Calculated properties

We ran r²SCAN+rVV10 on SrLaAgTe2Se [Cmcm] and found that its nearest neighbours (Ag–Se) is 2.72 Å, its nearest neighbours (Ag–Te) is 2.79 Å, its nearest neighbours (La–Se) is 3.04 Å and its nearest neighbours (Sr–Se) is 3.16 Å.
When SrPt2P [P6_222] is calculated with DFT-r2SCAN, the nearest neighbours (Pt–P) is 2.31 Å and the nearest neighbours (Sr–Pt) is 3.16 Å.
We ran DFT-r2SCAN on NbCr3Ga2C2 [P3m1] and found that its nearest neighbours (Cr–C) is 1.98 Å, its nearest neighbours (Nb–C) is 2.21 Å and its nearest neighbours (Cr–Ga) is 2.71 Å.
We ran DFT-r2SCAN on PdSc2NpO8 [Cmmm] and found that its nearest neighbours (Pd–O) is 1.99 Å, its nearest neighbours (Np–O) is 2.02 Å and its nearest neighbours (Sc–O) is 2.02 Å.
When Nd3Os4Ge13 [Pm-3n] is calculated with DFT-r2SCAN, the nearest neighbours (Os–Ge) is 2.50 Å, the nearest neighbours (Ge–Ge) is 2.63 Å and the nearest neighbours (Nd–Os) is 3.23 Å.
When SrRhF6 [Fm-3m] is calculated with DFT-r2SCAN, the nearest neighbours (Rh–F) is 1.91 Å and the nearest neighbours (Sr–F) is 2.40 Å.
When Mn2WAl [P4/mmm] is calculated with DFT-r2SCAN, the nearest neighbours (Mn–Al) is 2.60 Å and the nearest neighbours (Mn–W) is 2.60 Å.
When LaY2C6 [C2/m] is calculated with DFT-r2SCAN, the nearest neighbours (C–C) is 1.29 Å, the nearest neighbours (Y–C) is 2.44 Å and the nearest neighbours (La–C) is 2.62 Å.
When Rh2ZnGe [Fm-3m] is calculated with DFT-r2SCAN, the nearest neighbours (Rh–Ge) is 2.60 Å and the nearest neighbours (Rh–Zn) is 2.60 Å.
We ran r²SCAN+rVV10 on C6H4N2O7U [C2] and found that its nearest neighbours (O–H) is 0.99 Å, its nearest neighbours (C–H) is 1.08 Å, its nearest neighbours (C–O) is 1.23 Å, its nearest neighbours (C–N) is 1.33 Å and its nearest neighbours (U–O) is 1.77 Å.
We ran DFT-r2SCAN on NaBa2NpO6 [C2/m] and found that its nearest neighbours (Np–O) is 2.01 Å, its nearest neighbours (Na–O) is 2.35 Å and its nearest neighbours (Ba–O) is 2.68 Å.
When Co2NiPt6 [Fmmm] is calculated with DFT-r2SCAN, the nearest neighbours (Co–Pt) is 2.59 Å and the nearest neighbours (Ni–Pt) is 2.61 Å.
When TiOsGe [Ima2] is calculated with DFT-r2SCAN, the nearest neighbours (Os–Ge) is 2.45 Å and the nearest neighbours (Ti–Ge) is 2.64 Å.
When CuSnAs2 [Pmn2_1] is calculated with DFT-r2SCAN, the nearest neighbours (Cu–As) is 2.35 Å and the nearest neighbours (Sn–As) is 2.61 Å.
We ran r²SCAN+U on AgCu5F12 [P-1] and found that its nearest neighbours (Cu–F) is 1.89 Å and its nearest neighbours (Ag–F) is 2.07 Å.
When SrPd3P2 [C2/m] is calculated with DFT-r2SCAN, the nearest neighbours (P–P) is 2.20 Å, the nearest neighbours (Pd–P) is 2.40 Å and the nearest neighbours (Sr–P) is 3.14 Å.
When CoIr2 [P-3m1] is calculated with DFT-r2SCAN, the nearest neighbours (Co–Ir) is 2.58 Å.
We ran DFT-r2SCAN on Mn3Al10 [P6_3/mmc] and found that its nearest neighbours (Mn–Al) is 2.44 Å and its nearest neighbours (Al–Al) is 2.70 Å.
We ran r²SCAN+rVV10 on C9H12BNO4 [P2_1] and found that its nearest neighbours (H–O) is 0.97 Å, its nearest neighbours (H–N) is 1.03 Å, its nearest neighbours (C–H) is 1.08 Å, its nearest neighbours (C–O) is 1.25 Å, its nearest neighbours (B–O) is 1.35 Å and its nearest neighbours (C–C) is 1.39 Å.
We ran DFT-r2SCAN on CsCo2As2 [I4/mmm] and found that its nearest neighbours (Co–As) is 2.29 Å and its nearest neighbours (Cs–As) is 3.64 Å.
We ran r²SCAN+rVV10 on In4IBr3 [Cmmm] and found that its nearest neighbours (In–Br) is 3.24 Å and its nearest neighbours (In–I) is 3.40 Å.
When YRh3Ga2 [P6/mmm] is calculated with DFT-r2SCAN, the nearest neighbours (Rh–Ga) is 2.48 Å and the nearest neighbours (Y–Ga) is 3.21 Å.
When Ni12CuZn3 [P4/mmm] is calculated with DFT-r2SCAN, the nearest neighbours (Ni–Cu) is 2.47 Å, the nearest neighbours (Ni–Ni) is 2.47 Å and the nearest neighbours (Ni–Zn) is 2.49 Å.
When SrRhGa11 [C2/m] is calculated with DFT-r2SCAN, the nearest neighbours (Ga–Ga) is 2.58 Å, the nearest neighbours (Rh–Ga) is 2.58 Å and the nearest neighbours (Sr–Ga) is 3.32 Å.